Relaxed structures from a DFT study of these cases:
- a 2-atom Pd cluster on Ag(111)
- a single Pd adatom on Ag(111)
- a 3-atom Pd cluster on Ag(111)
- a 4-atom Pd cluster on Ag(111)
- a 5-atom Pd cluster on Ag(111)
- a 6-atom Pd cluster on Ag(111)

They can include metastable forms and reference structures, such as a clean host or a free molecule. Learned potentials proposed many of the starting structures, and made any amorphous part.

A slab (Ag64Pd4, net moment 0.7 μB), relaxed in r2SCAN+rVV10 with the first 32 atoms held:
68
Lattice="11.5315 0 0 5.7657 9.9866 0 0 0 25.6" pbc="T T F"
Ag 1.441 0.832 2
Ag 4.324 0.832 2
Ag 7.207 0.832 2
Ag 10.09 0.832 2
Ag 2.883 3.329 2
Ag 5.766 3.329 2
Ag 8.649 3.329 2
Ag 11.532 3.329 2
Ag 4.324 5.826 2
Ag 7.207 5.826 2
Ag 10.09 5.826 2
Ag 12.973 5.826 2
Ag 5.766 8.322 2
Ag 8.649 8.322 2
Ag 11.532 8.322 2
Ag 14.414 8.322 2
Ag 2.883 1.664 4.354
Ag 5.766 1.664 4.354
Ag 8.649 1.664 4.354
Ag 11.532 1.664 4.354
Ag 4.324 4.161 4.354
Ag 7.207 4.161 4.354
Ag 10.09 4.161 4.354
Ag 12.973 4.161 4.354
Ag 5.766 6.658 4.354
Ag 8.649 6.658 4.354
Ag 11.532 6.658 4.354
Ag 14.414 6.658 4.354
Ag 7.207 9.154 4.354
Ag 10.09 9.154 4.354
Ag 12.973 9.154 4.354
Ag 15.856 9.154 4.354
Ag 2.881 0.003 6.684
Ag 4.326 2.493 6.694
Ag 7.206 2.501 6.672
Ag 10.087 2.502 6.671
Ag 12.967 2.493 6.695
Ag 5.76 4.989 6.683
Ag 8.646 4.998 6.665
Ag 11.533 4.99 6.684
Ag 14.412 4.996 6.694
Ag 4.327 7.486 6.672
Ag 7.21 7.485 6.666
Ag 10.084 7.486 6.666
Ag 12.965 7.487 6.672
Ag 5.768 9.981 6.672
Ag 11.525 9.981 6.672
Ag 14.412 9.985 6.66
Ag 1.451 0.823 9.048
Ag 4.309 0.823 9.047
Ag 7.141 0.867 8.951
Ag 10.151 0.868 8.95
Ag 2.88 3.327 9.028
Ag 5.763 3.341 9.047
Ag 11.529 3.342 9.048
Ag 8.646 3.38 9.013
Ag 4.334 5.816 9.047
Ag 7.209 5.827 9.015
Ag 10.082 5.827 9.015
Ag 12.958 5.817 9.047
Ag 14.413 8.247 8.951
Ag 5.808 8.294 9.013
Ag 8.646 8.315 9.015
Ag 11.483 8.294 9.014
Pd 8.646 1.588 11.04
Pd 13.038 9.191 11.04
Pd 15.789 9.193 11.04
Pd 8.648 0 13.083

A slab (Ag64Pd4, net moment 0.7 μB), relaxed in r2SCAN+rVV10 with the first 32 atoms held:
68
Lattice="11.5315 0 0 5.7657 9.9866 0 0 0 25.6" pbc="T T F"
Ag 1.441 0.832 2
Ag 4.324 0.832 2
Ag 7.207 0.832 2
Ag 10.09 0.832 2
Ag 2.883 3.329 2
Ag 5.766 3.329 2
Ag 8.649 3.329 2
Ag 11.532 3.329 2
Ag 4.324 5.826 2
Ag 7.207 5.826 2
Ag 10.09 5.826 2
Ag 12.973 5.826 2
Ag 5.766 8.322 2
Ag 8.649 8.322 2
Ag 11.532 8.322 2
Ag 14.414 8.322 2
Ag 2.883 1.664 4.354
Ag 5.766 1.664 4.354
Ag 8.649 1.664 4.354
Ag 11.532 1.664 4.354
Ag 4.324 4.161 4.354
Ag 7.207 4.161 4.354
Ag 10.09 4.161 4.354
Ag 12.973 4.161 4.354
Ag 5.766 6.658 4.354
Ag 8.649 6.658 4.354
Ag 11.532 6.658 4.354
Ag 14.414 6.658 4.354
Ag 7.207 9.154 4.354
Ag 10.09 9.154 4.354
Ag 12.973 9.154 4.354
Ag 15.856 9.154 4.354
Ag 2.882 -0.001 6.664
Ag 8.649 0.006 6.695
Ag 1.446 2.497 6.675
Ag 4.322 2.497 6.678
Ag 7.193 2.488 6.655
Ag 10.104 2.488 6.654
Ag 5.771 4.988 6.695
Ag 8.648 5.009 6.654
Ag 11.524 4.99 6.695
Ag 14.413 4.998 6.694
Ag 7.203 7.493 6.675
Ag 10.092 7.491 6.678
Ag 12.977 7.487 6.694
Ag 15.85 7.486 6.694
Ag 5.765 9.983 6.678
Ag 11.53 9.981 6.676
Ag 8.648 3.329 8.861
Ag 1.459 0.821 9.012
Ag 4.306 0.821 9.012
Ag 7.155 0.797 9.022
Ag 10.137 0.802 9.029
Ag 2.884 3.326 9.026
Ag 5.716 3.301 9.03
Ag 11.586 3.3 9.022
Ag 7.202 5.886 9.021
Ag 10.09 5.881 9.029
Ag 5.765 8.324 9.026
Ag 8.647 8.342 9.012
Ag 11.528 8.321 9.026
Ag 4.331 5.82 9.057
Ag 12.964 5.82 9.057
Ag 14.413 8.33 9.057
Pd 8.637 1.737 11.046
Pd 7.275 4.135 11.046
Pd 10.034 4.115 11.046
Pd 8.648 3.329 13.072

A slab (Ag64Pd4), relaxed in r2SCAN+rVV10 with the first 32 atoms held:
68
Lattice="11.5315 0 0 5.7657 9.9866 0 0 0 25.6" pbc="T T F"
Ag 1.441 0.832 2
Ag 4.324 0.832 2
Ag 7.207 0.832 2
Ag 10.09 0.832 2
Ag 2.883 3.329 2
Ag 5.766 3.329 2
Ag 8.649 3.329 2
Ag 11.532 3.329 2
Ag 4.324 5.826 2
Ag 7.207 5.826 2
Ag 10.09 5.826 2
Ag 12.973 5.826 2
Ag 5.766 8.322 2
Ag 8.649 8.322 2
Ag 11.532 8.322 2
Ag 14.414 8.322 2
Ag 2.883 1.664 4.354
Ag 5.766 1.664 4.354
Ag 8.649 1.664 4.354
Ag 11.532 1.664 4.354
Ag 4.324 4.161 4.354
Ag 7.207 4.161 4.354
Ag 10.09 4.161 4.354
Ag 12.973 4.161 4.354
Ag 5.766 6.658 4.354
Ag 8.649 6.658 4.354
Ag 11.532 6.658 4.354
Ag 14.414 6.658 4.354
Ag 7.207 9.154 4.354
Ag 10.09 9.154 4.354
Ag 12.973 9.154 4.354
Ag 15.856 9.154 4.354
Ag 0.008 0.005 6.646
Ag 2.878 0.001 6.697
Ag 5.774 0.004 6.698
Ag 4.33 2.5 6.696
Ag 7.201 2.494 6.682
Ag 10.094 2.503 6.654
Ag 12.968 2.493 6.693
Ag 2.886 4.994 6.694
Ag 5.761 4.99 6.681
Ag 8.652 4.993 6.661
Ag 11.532 4.987 6.691
Ag 7.217 7.489 6.652
Ag 10.092 7.492 6.69
Ag 12.981 7.494 6.7
Ag 15.848 7.482 6.681
Ag 14.414 9.985 6.692
Pd 10.14 0.857 8.88
Ag 5.815 8.371 8.922
Ag 4.305 0.826 9.03
Ag 2.859 3.312 9.031
Ag 5.743 3.317 9.05
Ag 8.7 3.337 8.96
Ag 4.278 5.8 9.049
Ag 10.106 5.829 9.036
Ag 12.954 5.81 9.029
Ag 7.254 5.854 8.96
Ag 11.522 8.316 9.031
Ag 1.416 0.837 9.063
Ag 7.191 0.812 9.055
Ag 11.519 3.304 9.062
Ag 8.657 8.329 9.053
Ag 14.395 8.318 9.063
Pd 8.754 1.653 11.036
Pd 5.786 6.707 11.033
Pd 15.95 9.248 11.016
Ag 7.265 4.202 11.165

A slab (Ag64Pd4), relaxed in RPBE with the first 32 atoms held:
68
Lattice="11.9102 0 0 5.9551 10.3145 0 0 0 26.4407" pbc="T T F"
Ag 1.488 0.859 2.066
Ag 4.466 0.859 2.066
Ag 7.444 0.859 2.066
Ag 10.421 0.859 2.066
Ag 2.978 3.438 2.066
Ag 5.955 3.438 2.066
Ag 8.933 3.438 2.066
Ag 11.911 3.438 2.066
Ag 4.466 6.017 2.066
Ag 7.444 6.017 2.066
Ag 10.421 6.017 2.066
Ag 13.399 6.017 2.066
Ag 5.955 8.595 2.066
Ag 8.933 8.595 2.066
Ag 11.911 8.595 2.066
Ag 14.887 8.595 2.066
Ag 2.978 1.719 4.497
Ag 5.955 1.719 4.497
Ag 8.933 1.719 4.497
Ag 11.911 1.719 4.497
Ag 4.466 4.298 4.497
Ag 7.444 4.298 4.497
Ag 10.421 4.298 4.497
Ag 13.399 4.298 4.497
Ag 5.955 6.877 4.497
Ag 8.933 6.877 4.497
Ag 11.911 6.877 4.497
Ag 14.887 6.877 4.497
Ag 7.444 9.455 4.497
Ag 10.421 9.455 4.497
Ag 13.399 9.455 4.497
Ag 16.377 9.455 4.497
Ag 0.004 0.003 6.891
Ag 2.975 0.009 6.873
Ag 8.932 -0.001 6.908
Ag 1.493 2.577 6.895
Ag 4.47 2.567 6.904
Ag 7.443 2.578 6.908
Ag 10.423 2.579 6.891
Ag 2.991 5.166 6.895
Ag 5.952 5.154 6.891
Ag 8.938 5.158 6.889
Ag 11.911 5.161 6.895
Ag 7.431 7.729 6.854
Ag 10.427 7.729 6.873
Ag 13.389 7.744 6.905
Ag 16.372 7.735 6.891
Ag 11.901 10.309 6.907
Ag 8.918 8.589 9.16
Ag 1.484 0.907 9.338
Ag 7.43 0.851 9.334
Ag 10.413 0.878 9.323
Ag 5.947 3.435 9.324
Ag 8.946 3.419 9.322
Ag 11.917 3.441 9.309
Ag 2.98 3.456 9.3
Ag 7.464 5.939 9.263
Ag 10.46 5.987 9.335
Ag 13.414 6.01 9.301
Ag 5.896 8.648 9.264
Ag 14.878 8.59 9.324
Ag 4.461 0.891 9.352
Ag 4.466 6.017 9.368
Ag 11.93 8.575 9.357
Pd 6.154 6.986 11.431
Pd 8.912 6.979 11.429
Pd 7.515 9.383 11.432
Pd 10.269 9.375 11.447

A slab (Ag64Pd4), relaxed in PBEsol with the first 32 atoms held:
68
Lattice="11.467 0 0 5.7335 9.9307 0 0 0 25.4569" pbc="T T F"
Ag 1.433 0.827 1.989
Ag 4.3 0.827 1.989
Ag 7.167 0.827 1.989
Ag 10.034 0.827 1.989
Ag 2.867 3.31 1.989
Ag 5.734 3.31 1.989
Ag 8.601 3.31 1.989
Ag 11.467 3.31 1.989
Ag 4.3 5.793 1.989
Ag 7.167 5.793 1.989
Ag 10.034 5.793 1.989
Ag 12.901 5.793 1.989
Ag 5.734 8.275 1.989
Ag 8.601 8.275 1.989
Ag 11.467 8.275 1.989
Ag 14.333 8.275 1.989
Ag 2.867 1.655 4.33
Ag 5.734 1.655 4.33
Ag 8.601 1.655 4.33
Ag 11.467 1.655 4.33
Ag 4.3 4.138 4.33
Ag 7.167 4.138 4.33
Ag 10.034 4.138 4.33
Ag 12.901 4.138 4.33
Ag 5.734 6.621 4.33
Ag 8.601 6.621 4.33
Ag 11.467 6.621 4.33
Ag 14.333 6.621 4.33
Ag 7.167 9.103 4.33
Ag 10.034 9.103 4.33
Ag 12.9 9.103 4.33
Ag 15.767 9.103 4.33
Ag 2.864 0.014 6.621
Ag 11.47 0.009 6.638
Ag 1.437 2.485 6.645
Ag 10.034 2.482 6.647
Ag 2.875 4.97 6.644
Ag 5.725 4.958 6.638
Ag 8.609 4.962 6.636
Ag 11.471 4.966 6.644
Ag 7.151 7.439 6.601
Ag 10.044 7.438 6.622
Ag 15.756 7.444 6.638
Ag 8.6 -0.001 6.663
Ag 4.304 2.477 6.652
Ag 7.166 2.482 6.663
Ag 12.895 7.454 6.655
Ag 11.46 9.926 6.659
Ag 8.584 8.269 8.814
Ag 7.185 5.715 8.906
Ag 5.672 8.325 8.907
Ag 7.152 0.818 8.997
Ag 10.027 0.844 8.988
Ag 1.432 0.878 8.99
Ag 4.295 0.864 8.997
Ag 2.868 3.327 8.965
Ag 5.727 3.31 8.992
Ag 8.613 3.294 8.988
Ag 11.473 3.312 8.968
Ag 4.29 5.787 9.01
Ag 10.076 5.763 8.986
Ag 12.914 5.786 8.965
Ag 11.49 8.252 9.004
Ag 14.326 8.27 8.991
Pd 5.903 6.712 11.002
Pd 8.575 6.707 11.017
Pd 7.219 9.035 11.02
Pd 9.888 9.033 11.025

A slab (Ag64Pd4, net moment 0.3 μB), relaxed in RPBE with the first 32 atoms held:
68
Lattice="11.9102 0 0 5.9551 10.3145 0 0 0 26.4407" pbc="T T F"
Ag 1.488 0.859 2.066
Ag 4.466 0.859 2.066
Ag 7.444 0.859 2.066
Ag 10.421 0.859 2.066
Ag 2.978 3.438 2.066
Ag 5.955 3.438 2.066
Ag 8.933 3.438 2.066
Ag 11.911 3.438 2.066
Ag 4.466 6.017 2.066
Ag 7.444 6.017 2.066
Ag 10.421 6.017 2.066
Ag 13.399 6.017 2.066
Ag 5.955 8.595 2.066
Ag 8.933 8.595 2.066
Ag 11.911 8.595 2.066
Ag 14.887 8.595 2.066
Ag 2.978 1.719 4.497
Ag 5.955 1.719 4.497
Ag 8.933 1.719 4.497
Ag 11.911 1.719 4.497
Ag 4.466 4.298 4.497
Ag 7.444 4.298 4.497
Ag 10.421 4.298 4.497
Ag 13.399 4.298 4.497
Ag 5.955 6.877 4.497
Ag 8.933 6.877 4.497
Ag 11.911 6.877 4.497
Ag 14.887 6.877 4.497
Ag 7.444 9.455 4.497
Ag 10.421 9.455 4.497
Ag 13.399 9.455 4.497
Ag 16.377 9.455 4.497
Ag 2.977 0.003 6.89
Ag 8.933 0 6.879
Ag 4.471 2.576 6.901
Ag 7.447 2.577 6.891
Ag 10.418 2.577 6.891
Ag 13.394 2.576 6.901
Ag 5.952 5.155 6.89
Ag 8.932 5.158 6.881
Ag 11.913 5.155 6.89
Ag 14.888 5.162 6.901
Ag 4.467 7.739 6.891
Ag 7.444 7.735 6.882
Ag 10.421 7.735 6.882
Ag 13.398 7.739 6.891
Ag 5.953 10.312 6.891
Ag 11.912 10.312 6.891
Ag 1.504 0.852 9.322
Ag 4.45 0.852 9.322
Ag 7.379 0.896 9.265
Ag 10.485 0.896 9.265
Ag 2.977 3.438 9.306
Ag 5.953 3.455 9.322
Ag 8.932 3.476 9.321
Ag 11.912 3.455 9.322
Ag 4.48 6.006 9.322
Ag 7.449 6.02 9.293
Ag 10.415 6.02 9.293
Ag 13.384 6.006 9.322
Ag 14.888 8.521 9.265
Ag 5.988 8.576 9.321
Ag 8.932 8.588 9.294
Ag 11.877 8.576 9.321
Pd 8.932 1.61 11.42
Pd 13.493 9.508 11.42
Pd 16.282 9.509 11.42
Pd 8.933 0 13.526

A slab (Ag64Pd4), relaxed in PBEsol with the first 32 atoms held:
68
Lattice="11.467 0 0 5.7335 9.9307 0 0 0 25.4569" pbc="T T F"
Ag 1.433 0.827 1.989
Ag 4.3 0.827 1.989
Ag 7.167 0.827 1.989
Ag 10.034 0.827 1.989
Ag 2.867 3.31 1.989
Ag 5.734 3.31 1.989
Ag 8.601 3.31 1.989
Ag 11.467 3.31 1.989
Ag 4.3 5.793 1.989
Ag 7.167 5.793 1.989
Ag 10.034 5.793 1.989
Ag 12.901 5.793 1.989
Ag 5.734 8.275 1.989
Ag 8.601 8.275 1.989
Ag 11.467 8.275 1.989
Ag 14.333 8.275 1.989
Ag 2.867 1.655 4.33
Ag 5.734 1.655 4.33
Ag 8.601 1.655 4.33
Ag 11.467 1.655 4.33
Ag 4.3 4.138 4.33
Ag 7.167 4.138 4.33
Ag 10.034 4.138 4.33
Ag 12.901 4.138 4.33
Ag 5.734 6.621 4.33
Ag 8.601 6.621 4.33
Ag 11.467 6.621 4.33
Ag 14.333 6.621 4.33
Ag 7.167 9.103 4.33
Ag 10.034 9.103 4.33
Ag 12.9 9.103 4.33
Ag 15.767 9.103 4.33
Ag 2.866 0.003 6.644
Ag 8.6 -0.001 6.626
Ag 7.168 2.488 6.636
Ag 10.031 2.488 6.636
Ag 5.729 4.963 6.644
Ag 8.6 4.97 6.629
Ag 11.47 4.963 6.644
Ag 4.305 7.446 6.636
Ag 7.17 7.445 6.63
Ag 10.029 7.445 6.63
Ag 12.894 7.446 6.637
Ag 5.737 9.926 6.636
Ag 11.462 9.926 6.636
Ag 4.304 2.48 6.654
Ag 12.896 2.48 6.654
Ag 14.333 4.97 6.654
Ag 7.102 0.864 8.905
Ag 10.097 0.864 8.905
Ag 14.334 8.201 8.905
Ag 1.446 0.82 8.986
Ag 4.286 0.82 8.986
Ag 2.866 3.309 8.966
Ag 5.732 3.324 8.986
Ag 11.467 3.325 8.986
Ag 8.6 3.357 8.967
Ag 4.312 5.784 8.985
Ag 7.171 5.795 8.955
Ag 10.028 5.795 8.955
Ag 12.887 5.785 8.986
Ag 5.774 8.251 8.967
Ag 8.6 8.269 8.955
Ag 11.425 8.251 8.968
Pd 8.599 1.57 10.993
Pd 12.974 9.145 10.993
Pd 15.693 9.146 10.993
Pd 8.6 0 13.026

A slab (Ag64Pd5), relaxed in r2SCAN+rVV10 with the first 32 atoms held:
69
Lattice="11.5315 0 0 5.7657 9.9866 0 0 0 25.6" pbc="T T F"
Ag 1.441 0.832 2
Ag 4.324 0.832 2
Ag 7.207 0.832 2
Ag 10.09 0.832 2
Ag 2.883 3.329 2
Ag 5.766 3.329 2
Ag 8.649 3.329 2
Ag 11.532 3.329 2
Ag 4.324 5.826 2
Ag 7.207 5.826 2
Ag 10.09 5.826 2
Ag 12.973 5.826 2
Ag 5.766 8.322 2
Ag 8.649 8.322 2
Ag 11.532 8.322 2
Ag 14.414 8.322 2
Ag 2.883 1.664 4.354
Ag 5.766 1.664 4.354
Ag 8.649 1.664 4.354
Ag 11.532 1.664 4.354
Ag 4.324 4.161 4.354
Ag 7.207 4.161 4.354
Ag 10.09 4.161 4.354
Ag 12.973 4.161 4.354
Ag 5.766 6.658 4.354
Ag 8.649 6.658 4.354
Ag 11.532 6.658 4.354
Ag 14.414 6.658 4.354
Ag 7.207 9.154 4.354
Ag 10.09 9.154 4.354
Ag 12.973 9.154 4.354
Ag 15.856 9.154 4.354
Ag 11.543 4.984 6.643
Ag 10.088 7.504 6.643
Ag 0.002 0.001 6.712
Ag 2.878 0.006 6.688
Ag 5.761 0.019 6.672
Ag 8.643 0.001 6.698
Ag 1.445 2.489 6.688
Ag 4.315 2.49 6.705
Ag 7.207 2.499 6.695
Ag 10.081 2.495 6.684
Ag 2.897 4.979 6.672
Ag 5.767 4.991 6.695
Ag 8.636 4.986 6.667
Ag 4.322 7.484 6.698
Ag 7.201 7.483 6.684
Ag 12.98 7.494 6.658
Ag 10.103 5.832 8.869
Ag 13.043 5.864 8.947
Ag 11.6 8.364 8.947
Ag 5.751 3.32 9.04
Ag 11.516 3.263 8.983
Ag 8.583 8.34 8.983
Ag 1.447 0.835 9.075
Ag 4.323 0.843 9.081
Ag 7.198 0.843 9.056
Ag 10.076 0.827 9.054
Ag 2.892 3.321 9.08
Ag 8.609 3.311 9.065
Ag 4.328 5.812 9.056
Ag 7.171 5.801 9.063
Ag 5.753 8.313 9.054
Ag 14.436 8.335 9.052
Pd 10.119 4.29 11.099
Pd 12.813 4.278 11.086
Pd 8.775 6.614 11.098
Pd 11.521 6.651 11.054
Pd 10.109 8.954 11.086

A slab (Ag64Pd5), relaxed in r2SCAN+rVV10 with the first 32 atoms held:
69
Lattice="11.5315 0 0 5.7657 9.9866 0 0 0 25.6" pbc="T T F"
Ag 1.441 0.832 2
Ag 4.324 0.832 2
Ag 7.207 0.832 2
Ag 10.09 0.832 2
Ag 2.883 3.329 2
Ag 5.766 3.329 2
Ag 8.649 3.329 2
Ag 11.532 3.329 2
Ag 4.324 5.826 2
Ag 7.207 5.826 2
Ag 10.09 5.826 2
Ag 12.973 5.826 2
Ag 5.766 8.322 2
Ag 8.649 8.322 2
Ag 11.532 8.322 2
Ag 14.414 8.322 2
Ag 2.883 1.664 4.354
Ag 5.766 1.664 4.354
Ag 8.649 1.664 4.354
Ag 11.532 1.664 4.354
Ag 4.324 4.161 4.354
Ag 7.207 4.161 4.354
Ag 10.09 4.161 4.354
Ag 12.973 4.161 4.354
Ag 5.766 6.658 4.354
Ag 8.649 6.658 4.354
Ag 11.532 6.658 4.354
Ag 14.414 6.658 4.354
Ag 7.207 9.154 4.354
Ag 10.09 9.154 4.354
Ag 12.973 9.154 4.354
Ag 15.856 9.154 4.354
Ag 1.453 2.49 6.638
Ag 4.339 2.489 6.671
Ag 7.209 2.504 6.699
Ag 10.074 2.493 6.654
Ag 5.755 4.997 6.701
Ag 8.644 4.994 6.699
Ag 11.526 5.007 6.654
Ag 14.413 5 6.676
Ag 4.326 7.488 6.714
Ag 7.198 7.496 6.701
Ag 10.083 7.483 6.699
Ag 12.975 7.498 6.682
Ag 8.661 9.975 6.671
Ag 11.535 9.983 6.69
Ag 14.408 9.978 6.682
Ag 17.29 9.983 6.676
Ag 11.537 3.324 8.876
Ag 1.505 0.797 8.958
Ag 4.346 0.819 9.042
Ag 7.193 0.837 9.047
Ag 10.026 0.816 8.988
Ag 2.946 3.293 8.958
Ag 7.191 5.835 9.04
Ag 12.954 5.887 8.987
Ag 11.519 8.33 9.047
Ag 5.77 3.338 9.056
Ag 8.615 3.348 9.066
Ag 4.324 5.831 9.089
Ag 10.056 5.844 9.065
Ag 5.76 8.32 9.089
Ag 8.641 8.314 9.057
Ag 14.413 8.321 9.073
Pd 11.547 0.21 11.106
Pd 10.211 2.544 11.114
Pd 12.952 2.51 11.072
Pd 11.55 4.865 11.114
Pd 14.24 4.878 11.106

A slab (Ag64Pd5), relaxed in r2SCAN+rVV10 with the first 32 atoms held:
69
Lattice="11.5315 0 0 5.7657 9.9866 0 0 0 25.6" pbc="T T F"
Ag 1.441 0.832 2
Ag 4.324 0.832 2
Ag 7.207 0.832 2
Ag 10.09 0.832 2
Ag 2.883 3.329 2
Ag 5.766 3.329 2
Ag 8.649 3.329 2
Ag 11.532 3.329 2
Ag 4.324 5.826 2
Ag 7.207 5.826 2
Ag 10.09 5.826 2
Ag 12.973 5.826 2
Ag 5.766 8.322 2
Ag 8.649 8.322 2
Ag 11.532 8.322 2
Ag 14.414 8.322 2
Ag 2.883 1.664 4.354
Ag 5.766 1.664 4.354
Ag 8.649 1.664 4.354
Ag 11.532 1.664 4.354
Ag 4.324 4.161 4.354
Ag 7.207 4.161 4.354
Ag 10.09 4.161 4.354
Ag 12.973 4.161 4.354
Ag 5.766 6.658 4.354
Ag 8.649 6.658 4.354
Ag 11.532 6.658 4.354
Ag 14.414 6.658 4.354
Ag 7.207 9.154 4.354
Ag 10.09 9.154 4.354
Ag 12.973 9.154 4.354
Ag 15.856 9.154 4.354
Ag 1.466 2.483 6.648
Ag 2.905 4.976 6.648
Ag 11.511 5.003 6.609
Ag 5.764 0.002 6.686
Ag 11.529 0.009 6.705
Ag 4.337 2.488 6.678
Ag 7.204 2.495 6.686
Ag 10.061 2.48 6.652
Ag 5.769 4.997 6.689
Ag 8.642 4.988 6.691
Ag 7.202 7.491 6.695
Ag 10.089 7.495 6.691
Ag 12.971 7.521 6.652
Ag 15.845 7.485 6.705
Ag 8.646 9.98 6.69
Ag 14.43 9.976 6.719
Ag 11.535 3.312 8.818
Ag 12.985 5.828 8.817
Ag 4.332 0.825 9.037
Ag 7.215 0.826 9.031
Ag 2.94 3.294 9.019
Ag 5.776 3.323 9.037
Ag 7.203 5.823 9.041
Ag 10.041 5.853 9.01
Ag 5.757 8.325 9.033
Ag 8.646 8.325 9.041
Ag 1.458 0.804 9.075
Ag 10.101 0.85 9.107
Ag 8.62 3.315 9.064
Ag 4.356 5.823 9.074
Ag 14.402 8.298 9.11
Ag 11.527 8.352 9.063
Pd 10.358 4.087 11.044
Pd 11.729 6.465 11.044
Pd 12.771 2.7 11.064
Pd 14.137 5.067 11.063
Pd 12.236 4.588 12.802

A slab (Ag64Pd5), relaxed in r2SCAN+rVV10 with the first 32 atoms held:
69
Lattice="11.5315 0 0 5.7657 9.9866 0 0 0 25.6" pbc="T T F"
Ag 1.441 0.832 2
Ag 4.324 0.832 2
Ag 7.207 0.832 2
Ag 10.09 0.832 2
Ag 2.883 3.329 2
Ag 5.766 3.329 2
Ag 8.649 3.329 2
Ag 11.532 3.329 2
Ag 4.324 5.826 2
Ag 7.207 5.826 2
Ag 10.09 5.826 2
Ag 12.973 5.826 2
Ag 5.766 8.322 2
Ag 8.649 8.322 2
Ag 11.532 8.322 2
Ag 14.414 8.322 2
Ag 2.883 1.664 4.354
Ag 5.766 1.664 4.354
Ag 8.649 1.664 4.354
Ag 11.532 1.664 4.354
Ag 4.324 4.161 4.354
Ag 7.207 4.161 4.354
Ag 10.09 4.161 4.354
Ag 12.973 4.161 4.354
Ag 5.766 6.658 4.354
Ag 8.649 6.658 4.354
Ag 11.532 6.658 4.354
Ag 14.414 6.658 4.354
Ag 7.207 9.154 4.354
Ag 10.09 9.154 4.354
Ag 12.973 9.154 4.354
Ag 15.856 9.154 4.354
Ag 15.853 7.494 6.649
Ag 8.646 0.008 6.676
Ag 11.53 0.014 6.672
Ag 1.447 2.496 6.697
Ag 4.323 2.49 6.691
Ag 7.2 2.497 6.696
Ag 10.089 2.499 6.695
Ag 2.882 4.986 6.666
Ag 5.764 4.987 6.665
Ag 8.655 4.988 6.678
Ag 11.527 4.992 6.685
Ag 7.213 7.487 6.67
Ag 10.088 7.489 6.708
Ag 12.967 7.486 6.672
Ag 8.644 9.977 6.7
Ag 11.531 9.979 6.696
Pd 4.319 5.833 8.87
Ag 5.757 8.372 8.948
Ag 4.322 0.819 9.039
Ag 7.198 0.832 9.046
Ag 10.087 0.848 9.046
Ag 2.896 3.304 9.048
Ag 5.753 3.307 9.046
Ag 8.646 3.317 9.049
Ag 7.235 5.782 8.969
Ag 12.956 5.787 8.987
Ag 14.418 8.364 8.969
Ag 1.449 0.83 9.053
Ag 11.535 3.319 9.051
Ag 10.092 5.824 9.064
Ag 8.654 8.321 9.08
Ag 11.522 8.322 9.065
Pd 2.998 5.076 11.106
Pd 5.668 5.074 11.092
Pd 4.332 7.442 11.082
Pd 7.032 7.403 11.094
Ag 13.117 7.415 11.208

A slab (Ag64Pd5), relaxed in RPBE with the first 32 atoms held:
69
Lattice="11.9102 0 0 5.9551 10.3145 0 0 0 26.4407" pbc="T T F"
Ag 1.488 0.859 2.066
Ag 4.466 0.859 2.066
Ag 7.444 0.859 2.066
Ag 10.421 0.859 2.066
Ag 2.978 3.438 2.066
Ag 5.955 3.438 2.066
Ag 8.933 3.438 2.066
Ag 11.911 3.438 2.066
Ag 4.466 6.017 2.066
Ag 7.444 6.017 2.066
Ag 10.421 6.017 2.066
Ag 13.399 6.017 2.066
Ag 5.955 8.595 2.066
Ag 8.933 8.595 2.066
Ag 11.911 8.595 2.066
Ag 14.887 8.595 2.066
Ag 2.978 1.719 4.497
Ag 5.955 1.719 4.497
Ag 8.933 1.719 4.497
Ag 11.911 1.719 4.497
Ag 4.466 4.298 4.497
Ag 7.444 4.298 4.497
Ag 10.421 4.298 4.497
Ag 13.399 4.298 4.497
Ag 5.955 6.877 4.497
Ag 8.933 6.877 4.497
Ag 11.911 6.877 4.497
Ag 14.887 6.877 4.497
Ag 7.444 9.455 4.497
Ag 10.421 9.455 4.497
Ag 13.399 9.455 4.497
Ag 16.377 9.455 4.497
Ag 0.004 0.002 6.913
Ag 2.977 0 6.902
Ag 5.95 0.015 6.886
Ag 8.927 0.002 6.898
Ag 1.489 2.578 6.901
Ag 4.452 2.57 6.925
Ag 7.447 2.584 6.904
Ag 10.418 2.583 6.897
Ag 2.988 5.145 6.886
Ag 5.962 5.157 6.904
Ag 8.925 5.153 6.878
Ag 11.921 5.151 6.858
Ag 4.465 7.729 6.898
Ag 7.446 7.731 6.897
Ag 10.422 7.748 6.859
Ag 13.401 7.737 6.877
Ag 10.431 6.022 9.16
Ag 1.495 0.863 9.338
Ag 7.438 0.875 9.324
Ag 10.407 0.851 9.322
Ag 5.941 3.43 9.315
Ag 11.891 3.372 9.289
Ag 4.476 6.004 9.324
Ag 13.471 6.058 9.253
Ag 5.94 8.587 9.322
Ag 8.866 8.611 9.289
Ag 11.982 8.637 9.253
Ag 14.915 8.611 9.317
Ag 4.465 0.857 9.387
Ag 2.976 3.438 9.386
Ag 8.901 3.423 9.359
Ag 7.414 5.997 9.358
Pd 11.866 6.851 11.401
Pd 13.198 4.44 11.454
Pd 10.45 4.452 11.454
Pd 9.08 6.821 11.453
Pd 10.444 9.207 11.455
